{"formula": "sulvanite-type copper vanadium telluride", "case": "Vac_V defect, in the growth that favours it most", "xc": "r²SCAN+rVV10 with HSE06 band edges", "remark": "further charges may be stable", "E_form at the VBM (q = +1) [eV]": 1.37, "E_form at the VBM (q = 0) [eV]": 1.59, "E_form at the VBM (q = -1) [eV]": 2.12, "E_form at the VBM (q = -2) [eV]": 2.92, "E_form at the VBM (q = -3) [eV]": 4.22, "E_form at the VBM (q = -4) [eV]": 5.71}